First-principles data

Compound	Case	Method	Remark	⁶⁷Zn quadrupole coupling constant (C_Q) [MHz]
low-density a-InGaZnO4 (ρ = 4.75 g/cm³)	Zn atom (bonded to 3 O at 1.86 to 1.96 Å), defect-free, quenched sample 4	LAK on r2SCAN geometries	such values missed their lab check; a learned potential made the glass	50.4
amorphous In-Ga-Zn oxide (In:Ga:Zn = 1:1:4)	Zn atom (bonded to 4 O at 1.90 to 2.03 Å) (the higher in coupling of 2 such), defect-free, quenched sample 3	r2SCAN with semicore states	such values missed their lab check; a learned potential made the glass	19.4